Within PBEsol, CdHgS2 (P-4m2, #115) is found to have a ΔHf of -0.4 eV atom⁻¹.
Within PBE, HfO6Pb2Sn (I4/m, #87) (remark: doubtful: it includes the strain energy of another functional's geometry) is found to have a ΔHf of -2.0 eV atom⁻¹.
Within PBE+U, Li5CrFe4O10 (R-3m) is found to have a ΔHf of -2.0 eV atom⁻¹.
Within LDA, O6Si2Ti (C222, #21) is found to have a ΔHf of -3.2 eV atom⁻¹.
Within revTPSS, C3GeSi2 (P3m1, #156) is found to have a ΔHf of -0.1 eV atom⁻¹.
Within PBE, CdCuO2 (P4/mmm, #123) (remark: doubtful: it includes the strain energy of another functional's geometry) is found to have a ΔHf of -0.6 eV atom⁻¹.
GeSn3O8 (Cmmm) was studied in PW91 (remark: doubtful: it includes the strain energy of another functional's geometry), where its ΔHf equals -1.6 eV atom⁻¹.
GST (Cm, #8) was studied in PBE, where its ΔHf equals -0.1 eV atom⁻¹. In the lab, Ge2Sb2Te5 (layered tetradymite-like, P-3m1) shows a formation enthalpy of -96.16 kJ/mol (298 K, silver-saturated, extrapolated from 455-505 K, EMF of galvanic cells).